r2SCAN ΔSCF on r2SCAN+rVV10 geometries gives a C atom (in C4H12NOSi; bonded to 3 H and C; one of 3 alike) of the adsorbed product of the step O-SiH2(NHtBu)* + OH → O-SiH(NHtBu)(OH)* + H (earlier: SiH2(NHtBu)2 binds at O-H and loses NHtBu as tBuNH2) on silanol-terminated SiO2 (α-cristobalite, (101) face) with 4.9 single ≡Si–OH sites per nm² (coverage 0.61 per nm²) (remark: not checked against measurements; the product may have lower forms) a core-level C 1s binding-energy shift (relative to C bonded to 3 H and C in gaseous SiH2(NHtBu)2) of 0.11 eV, an initial-state part of the C 1s shift (relative to C bonded to 3 H and C in gaseous SiH2(NHtBu)2) of 0.56 eV and a final-state (screening) part of the C 1s shift (relative to C bonded to 3 H and C in gaseous SiH2(NHtBu)2) of -0.45 eV.

r2SCAN on HSE06 geometries predicts that Sn at a substitutional site adjacent to Au at a substitutional site in Si (charge 0, spin 1/2, about Cs symmetry, nucleus: Si with 4 Si at 2.36 to 2.37 Å, 3.82 Å from the atom with the most spin, mean of 2 alike) (remark: the isotropic part lacks core polarization) has an isotropic part of the ²⁹Si hyperfine tensor of -13.5 MHz and a ²⁹Si anisotropic HFCC A_aniso (A∥ = A_iso + 2A_aniso) of -2.60 MHz.

r²SCAN gives an O atom (bonded to 2 Ga and 1 Zn; 3.42 Å from the defect) at an O vacancy with one H 3.7 Å away (charge -1; as H on metal; the missing O was bonded to 1 Ga and 3 Zn; the metals nearest to the vacant site are Ga at 1.3 Å, Ga at 1.7 Å, Zn at 2.3 Å, Zn at 3.3 Å and Zn at 3.4 Å) in a-In–Ga–Zn–O with cation ratio In:Ga:Zn = 1:3:6 (remark: not checked against measurements; a learned potential made the glass; metals trap two of the electrons, and in HSE06 such forms are almost never as stable as charge +1; without the cell's charged background, about 0.2 eV higher per unit of positive charge; with the core hole its sign may differ) an initial-state chemical shift of the O 1s binding energy from its mean in the defect-free film of 0.21 eV and an initial-state O 1s core-level binding energy shift relative to the same atom in the defect-free structure of 0.03 eV.

r2SCAN+rVV10 predicts that the reaction Ta-O + HBr → Ta-Br + H-O of one molecule with one Ta-O bond in amorphous Ta2O5 (at one 2.01 Å bond picked for a low transition state, with the attacked Ta bonded to 5 O, and the leaving O to 3 Ta at angles of 100° and 141° to the bond, with the molecule beside it, before it reacts) (remark: a learned potential made the glass) has a net Bader charge of the tantalum atom under attack of 2.91 e, an AIM charge on the departing oxygen atom of -1.27 e, a Bader charge on the Br atom of the molecule of -0.15 e and a net Bader charge on the transferring H of 0.22 e.

ωB97X-D3(BJ) gives the oxidative addition CoCl2(g) + CH3OH(g) → CoH(CH3O)Cl2(g) (remark: a species has a lower, rearranged form; a species is a high-lying doublet, not what would really form) a change in entropy from reactants to products at 298 K and 1 bar of -141.2 J/(mol K) and a ΔZPE_rxn of -4.2 kJ/mol.

HISS predicts that Cl interstitial in amorphous In-Ga-Zn-O (In:Ga:Zn = 10:1:1) (mean over sites) (remark: a learned potential made the glass; not checked against measurements; a lower hop is often missed; one hop doesn't show how mobile it is) has a minimum migration barrier for a single Cl hop in the -1 charge state of 1.94 eV.

DD-r2SCAN gives P at the N position adjacent to As at the N position in GaN (in its lowest form at each charge) (remark: not checked against measurements) a lowest eigenvalue of the elastic dipole tensor in charge state +1, with the Fermi level at the VBM (positive for lattice expansion) of 30.5 eV, an elastic dipole tensor, middle principal component, q = +1, E_F at VBM, positive if the defect expands the lattice of 43.6 eV and a highest elastic dipole principal value for the defect with charge +1, Fermi level at the top of the valence band (expansion positive) of 44.0 eV.

HSE06 on r2SCAN+rVV10 geometries predicts that K-doped m-ZrO2 (P21/c), 6.25 cat% K, with 4.69% compensating O vacancies (stress-free, one quasi-random Zr30K2O61 cell) (remark: not checked against measurements; a more distorted form of the stress-free polar phase is lower) has a total energy relative to the ferroelectric orthorhombic phase (Pca21) of -46.4 meV per formula unit.

LAK ΔSCF on r2SCAN geometries predicts that an O atom (neighbours In at 2.11 Å (which has 6 O), In at 2.11 Å (6 O), In at 2.27 Å (6 O), In at 2.64 Å (6 O)) in amorphous In2O3 (a-In2O3) (defect-free, quenched sample 5) (remark: not checked against measurements; a learned potential made the glass) has an O 1s XPS binding energy shift vs. the mean over O atoms in the defect-free film of -0.12 eV.

r2SCAN+rVV10 gives RuCp2 adsorbed on hydroxylated monoclinic ZrO2(-111), with 2.3 terminal OH, 2.3 bridging OH and 2.3 H2O per nm² (coverage 0.75 per nm², intact) a shortest nonbonded Ru···H distance between adsorbate Ru and surface H of 2.59 Å and a maximum change in Ru–C bond length upon adsorption of 0.022 Å.

PBE0-D3(BJ)//ωB97X-D3(BJ) gives the reactant complex of the gas-phase oxidative addition MoHCp(CO)2 + CH3CH2I → MoH(C2H5)CpI(CO)2 (singlet) (remark: not checked against measurements) a ΔH(298 K) relative to separated reactants of -112.8 kJ/mol.

RPBE//r2SCAN+rVV10 predicts that the reaction Hf* + CF3COOH(g) → Hf(CF3COO)* + H* (on O) at a top Hf atom (originally bonded to 5 O) on bare amorphous HfO2 surface (1.19 nm² cell) (remark: not checked against measurements; one patch of a glass that a learned potential made) has a reaction energy of the ligand's uptake of -1.33 eV.

RPBE-D3//r2SCAN+rVV10 predicts that RuO4 adsorbed on bare GaAs(110) (coverage 0.74 per nm², intact) (remark: the same calculation in r2SCAN+rVV10 missed its lab check; partly dissociated, with a bond stretched by over 18%; a bond of the surface opens) has a binding energy to the surface (negative if bound) of -1.71 eV.

r2SCAN+rVV10 gives polar orthorhombic (Pca21) HfO2 with La on 3.12% of the cation sites and P on 3.12% of the cation sites (stress-free, one quasi-random Hf30LaPO64 cell) an ε_r^S (static, mean) of 22.1, a static relative permittivity ε_r along the long axis a at constant strain of 19.1, a clamped static relative permittivity along b of 23.9 and a clamped static relative permittivity along the polar axis c of 23.4.

r2SCAN+rVV10 gives zinc blende GaN with Li on 12.5% of the cation sites and Ta on 12.5% of the cation sites (stress-free, one quasi-random Ga36Li6Ta6N48 cell) (remark: not checked against measurements) an a of 4.539 Å.

r²SCAN gives Co on Ge's site in rutile GeO2 in P42/mnm (net spin 2 μB at charge -1 and 3 μB at charge -2, in a metastable form at charge -1) (remark: a lower electronic state was found) a ΔQ in the one-dimensional configuration coordinate diagram (-1/-2) of 1.15 amu^½ Å and a maximum atomic displacement between charge states -1 and -2 of 0.11 Å.

DD-r2SCAN predicts that F at the O position in rutile TiO2 in P42/mnm (net spin 0 μB at charge +1 and 1 μB at charge 0) (remark: depends on the cell's size; the host also self-traps holes; such barriers missed their lab check, and real ones can be far lower) has a classical barrier for hole capture at charge state 0 (configuration-coordinate diagram) of 1.54 eV.

r²SCAN gives an O atom (bonded to 2 Ga and 1 Zn; 2.06 Å from the defect) at interstitial H (charge +1; as a hydroxyl; nearest metals Ga at 2.4 Å, Zn at 2.5 Å, Ga at 3.0 Å, Ga at 3.1 Å and Ga at 3.2 Å) in amorphous oxide of Ga and Zn in the atomic ratio 5:1 (remark: not checked against measurements; a learned potential made the glass; without the cell's charged background, about 0.2 eV higher per unit of positive charge; with the core hole its sign may differ) an initial-state chemical shift of the O 1s binding energy from its mean in the defect-free film of 0.09 eV and an initial-state O 1s core-level binding energy shift relative to the same atom in the defect-free structure of 0.32 eV.

r²SCAN predicts that a free-standing (112) nanofilm (thickness 1.09 nm) of NbP in I41md (10 atomic layers, unlike faces with the top one Nb-terminated, with 3.4 H atoms/nm² adsorbed in an ordered layer on the top face, 300 K, current along [11-1]) (remark: not checked against measurements; magnetic here, unlike the bulk, perhaps spuriously; functionals differ widely on its moments) has a ballistic conductance per width G/W at -0.2 eV relative to the Fermi level of 1.81 G₀/nm, a ballistic conductance per width G/W at -0.1 eV relative to the Fermi level of 1.86 G₀/nm, a ballistic conductance per width G/W at +0.1 eV relative to the Fermi level of 2.17 G₀/nm and a ballistic conductance per width G/W at +0.2 eV relative to the Fermi level of 2.46 G₀/nm.

HSE06 on r2SCAN geometries predicts that P_Sb at the Ga core of the 30° Shockley partial dislocation in GaSb in F-43m (Burgers vector 1/6⟨112⟩, line along ⟨110⟩, glide plane (111), core structure: glide set, with its core atoms paired along the line, one defect per 17.3 Å of line) (remark: not checked against measurements; an electronic state is unsure) has a lowest-formation-energy charge state in the dislocation core, E_F at midgap of 0.00 e and a stable q (bulk site, E_F − E_V = E_g/2) of 0.00 e.

BEEF-vdW + harmonic transition-state theory on rescaled rev-vdW-DF2 geometries and vibrations predicts that inward diffusion of P at the Sc-terminated ScSi(010) surface (axes c < a < b, 1.7 P atoms/nm², from its most stable site on the surface to that 2.15 to 4.3 Å deep) (remark: not checked against measurements; run without spin, though it may be magnetic; the saddle leads to a state with a displaced host atom) has a log₁₀[k(200 °C)/s⁻¹] of -29.4, a log₁₀[k(300 °C)/s⁻¹] of -22.2 and a log₁₀[k(400 °C)/s⁻¹] of -17.1.

transition-state theory on r2SCAN+rVV10 gives one adsorbed Sb atom on an Rh(100) substrate (remark: this method missed its lab check on barriers; the program warned about an electronic state; the prefactor is assumed, and may be tenfold off) an exchange rate per path with a surface atom at 25 °C of 2.3e-15 s⁻¹, an exchange rate per path with a surface atom at 100 °C of 6.4e-10 s⁻¹, an exchange rate per path with a surface atom at 250 °C of 0.0010 s⁻¹ and an exchange rate per path with a surface atom at 400 °C of 2.8 s⁻¹.

rev-vdW-DF2 on r2SCAN+rVV10 geometries predicts that the reaction Si-OH + H2S → Si-SH + H2O of one molecule with one Si-OH bond in amorphous SiO2 with one OH group to six Si (modelled as Si36O75H6) (at one 1.61 Å bond picked as typical, with the attacked Si bonded to 4 O, and the leaving O to 1 H and 1 Si at an angle of 117° to the bond) (remark: the same calculation in r2SCAN+rVV10 missed its lab check on reaction energies; the glass is a bond-switching model) has an energy change on reaction (starting from the free gas and the empty glass, by-product lost to the gas phase, negative if energetically favoured) of 0.53 eV.

ωB97M-V//ωB97X-D3(BJ) gives the gas-phase dissociation MgCl(NEtMe) → Mg(NEtMe) + Cl (remark: not checked against measurements) a dissociation energy at 0 K of 4.97 eV.

r2SCAN with half a core hole gives an O atom (neighbours Ga at 1.84 Å (which has 4 O), Ga at 1.90 Å (4 O), Ga at 1.93 Å (4 O); 3.87 Å from the defect) at an O vacancy (charge +2; the missing O was bonded to 2 In and 1 Ga; nearest metals Ga at 2.2 Å, In at 2.5 Å, Ga at 2.5 Å, In at 2.9 Å and In at 3.5 Å) in amorphous oxide of In and Ga in the atomic ratio 1:2 (remark: such values missed their lab check; a learned potential made the glass) a change in oxygen K-edge X-ray absorption onset energy from that of the same atom without the defect of 0.53 eV and an O K-edge XAS centroid shift vs. the same atom in the defect-free structure of 0.01 eV.

PBE0-D3(BJ)/SMD//B3LYP-D4 predicts that Ta–O bond cleavage in TaO(OH)2-OTaO(OH)2 (a cluster model of Ta2O5) by HF2⁻ in aqueous solution (3 further explicit waters, etchant at 1 mol/L, a path on which the metal first binds the new group) (remark: this method missed its lab check; the change with temperature is unreliable; the metal has fewer neighbors than in many solids, so may react far more easily than its film; the metal may hold too few waters; ωB97M-V's barriers on metals are below measured ones; forms with a further bridge, which can be much lower, were left out) has a log10 of the Eyring rate constant per bond (s⁻¹) at 80 °C and 1 M etchant of 3.8.

HSE06 on r2SCAN geometries gives an O atom (bonded to 1 In, 1 Ga and 1 Zn; 2.82 Å from the defect) at interstitial H (charge +1; as a hydroxyl; nearest metals In at 2.6 Å, Zn at 2.7 Å, In at 2.8 Å, Zn at 2.9 Å and In at 3.0 Å) in a-In–Ga–Zn–O with cation ratio In:Ga:Zn = 1:2:1 (remark: such values missed their lab check; a learned potential made the glass) a ¹⁷O C_Q of 4.77 MHz.

r²SCAN gives Cr at the Ti position in TiSi in Pnma a net Bader charge of chromium of 0.66 e, a Cr magnetic moment of 2.50 Bohr magnetons, a relaxation volume of -2.3 Å3, a shortest chromium-silicon distance of 2.53 Å and a shortest chromium-titanium distance of 3.21 Å.

HSE06 on r2SCAN+rVV10 geometries predicts that a bilayer of GaSe-type Ga2SSe (Se-Ga-Ga-S from the bottom) on SnS2 in AbC AccA stacking (sites lettered from the bottom, anions in capitals, strained to a common lattice) (remark: not checked against measurements) has a valence band edge E_v relative to the upper vacuum level (at fractional position 0.24 along the line from Γ to K) of -6.586 eV, a proportion of the valence-band-edge state localised in layer 1 from the bottom of 7 %, a proportion of the valence-band-edge state localised in layer 2 from the bottom of 93 %, a CBM at M vs. vacuum (top surface) of -5.124 eV, a contribution of layer 1 from the bottom to the conduction band minimum of 98 % and a contribution of layer 2 from the bottom to the conduction band minimum of 2 %.

LC-ωPBE predicts that a Ga dangling bond (backed by two Sb and one O) near the interface of Al2O3 on Ga-terminated GaSb(001) (0.2 Å into the GaSb from interface 1, the upper cation-terminated (001) face of GaSb against Al2O3, total charge 0, reaction: Ga• + H2O → Ga-OH + H) (remark: one path at one site in one model; the released atom ends up bonded, not free; the reactants have a lower arrangement; the products have a lower arrangement; not checked against measurements) has a ΔE_rxn of -0.63 eV.

HSE06 predicts that Na at the Mg position in MgZn3Se4 in P-43m (an ordered alloy) (remark: not converged with the cell's size; a lower state may be missing; a charge may not be stable; not checked against measurements) has a photoluminescence linewidth at 300 K for recombination of a conduction-band electron with the defect in charge state 0 of 0.35 eV.

r2SCAN-D4//ωB97X-D3(BJ) predicts that the gas-phase dissociation TePhCl → TePh + Cl (remark: not checked against measurements) has a dissociation energy at 0 K of 2.56 eV.